Computed values

## an isolated pair of neutral He and Zr atoms, lowest electronic state found, relative to the separate atoms
scalar-relativistic r2SCAN results
remark: not checked against measurements
energy relative to the separated atoms at R = 0.3 Å: 725.9 eV
energy relative to the separated atoms at R = 0.35 Å: 523.5 eV
energy relative to the separated atoms at R = 0.4 Å: 383.9 eV
energy relative to the separated atoms at R = 0.45 Å: 284.3 eV
energy relative to the separated atoms at R = 0.5 Å: 212.7 eV